{"formula": "polar o-HfO₂ with 12.5% of the cations replaced by Cr and 3.12% of the O sites left vacant as compensation", "case": "σ = 0, Hf₂₈Cr₄O₆₂ SQS (one configuration), monodomain, direction 1 = longest axis, direction 3 = +P defined from the fluorite structure", "xc": "DFT (r2SCAN)", "remark": "not checked against measurements", "C11 [GPa]": 353, "C22 [GPa]": 383, "C33 [GPa]": 392, "C23 [GPa]": 134, "C13 [GPa]": 109, "C12 [GPa]": 141}
{"formula": "polar o-ZrO₂ with 3.12% of the cations replaced by Ba and 1.56% of the O sites left vacant as compensation", "case": "σ = 0, Zr₃₁BaO₆₃ SQS (one configuration), monodomain, direction 1 = longest axis, direction 3 = +P defined from the fluorite structure", "xc": "hybrid DFT (HSE06)", "remark": "not checked against measurements", "C11 [GPa]": 329, "C22 [GPa]": 366, "C33 [GPa]": 371, "C23 [GPa]": 120, "C13 [GPa]": 94, "C12 [GPa]": 122}
{"formula": "polar o-Hf₀.₅Zr₀.₅O₂ with 6.25% of the cations replaced by La and 1.56% of the O sites left vacant as compensation", "case": "film orientation (111), biaxial strain +1%, alloy model: one Hf₁₅Zr₁₅La₂O₆₃ SQS, domain state: single, tensor axes: 1 = long axis, 3 = P direction from the fluorite reference", "xc": "DFT (PBEsol)", "remark": "not checked against measurements", "C11 [GPa]": 315, "C22 [GPa]": 346, "C33 [GPa]": 347, "C23 [GPa]": 116, "C13 [GPa]": 97, "C12 [GPa]": 120}
{"formula": "polar orthorhombic (Pca21) Hf₀.₅Zr₀.₅O₂ with Ce on 12.5% of the cation sites", "case": "film orientation (001), biaxial strain 0%, alloy model: one Hf₁₄Zr₁₄Ce₄O₆₄ SQS, domain state: single, tensor axes: 1 = long axis, 3 = P direction from the fluorite reference", "xc": "r2SCAN+rVV10", "remark": "not checked against measurements", "C11 [GPa]": 362, "C22 [GPa]": 387, "C33 [GPa]": 379, "C23 [GPa]": 136, "C13 [GPa]": 119, "C12 [GPa]": 148}
{"formula": "wurtzite polymorph of AlN with 4.17 vacancies per 100 cation sites charge-balanced by 4.17 vacancies per 100 N sites", "case": "fully relaxed Al₄₆N₄₆ supercell, single-domain", "xc": "DFT (PBEsol)", "C11 [GPa]": 323, "C12 [GPa]": 126, "C13 [GPa]": 95, "C33 [GPa]": 279, "C44 [GPa]": 95}
{"formula": "polar orthorhombic (Pca21) HfO₂ with Sn on 6.25% of the cation sites", "case": "film orientation (111), biaxial strain -2%, alloy model: one Hf₃₀Sn₂O₆₄ SQS, domain state: single, tensor axes: 1 = long axis, 3 = P direction from the fluorite reference", "xc": "DFT (LDA)", "remark": "not checked against measurements", "C11 [GPa]": 465, "C22 [GPa]": 429, "C33 [GPa]": 400, "C23 [GPa]": 149, "C13 [GPa]": 152, "C12 [GPa]": 200}
{"formula": "polar orthorhombic (Pca21) HfO2 with Mg on 3.12% of the cation sites and compensating vacancies on 1.56% of the O sites", "case": "(111) film at +2% biaxial strain, one quasi-random Hf31MgO63 cell, single domain, axis 1 the long one and 3 along the polarization as counted from fluorite", "xc": "r2SCAN+rVV10", "remark": "not checked against measurements", "C11 [GPa]": 301, "C22 [GPa]": 383, "C33 [GPa]": 388, "C23 [GPa]": 116, "C13 [GPa]": 79, "C12 [GPa]": 106}
{"formula": "wurtzite Al0.75Sc0.25N with Si on 6.25% of the cation sites and compensating vacancies on 2.08% of the cation sites", "case": "stress-free, one quasi-random Al32Sc12Si3N48 cell, single domain", "xc": "DFT (r2SCAN)", "remark": "not checked against measurements", "C11 [GPa]": 323, "C12 [GPa]": 141, "C13 [GPa]": 116, "C33 [GPa]": 244, "C44 [GPa]": 101}